vdW-DF-cx predicts that tetragonal F4MgZn in No. 109 (remark: doubtful: it includes the strain energy of another functional's geometry) has a formation energy referenced to the P42/mnm phases of MgF2 and ZnF2 of 1.435 meV atom⁻¹.